| Crystal | Symmetry | Method | Result |
|---|---|---|---|
| Sn2Rh3IrTi2 | C222, no. 21 | PBEsol | average DOS within approximately ±0.4 eV of the Fermi level 0.568 states/eV per atom; Hill-averaged shear modulus G_H 85.49 GPa; polycrystalline Young's modulus (Hill) 226.4 GPa; maximum phonon frequency at Γ (simulation cell) 297.2 cm-1; mixing enthalpy with respect to I4/mmm TiRh2Sn and I4/mmm TiIr2Sn -4.602 meV atom⁻¹; Voigt-Reuss-Hill Poisson ratio ν_VRH 0.324 |
| Li3NaRb2Cs2S4 | Fmm2, no. 42 | MVS | hole effective mass m_h* harmonically averaged over directions 1.311 m0 |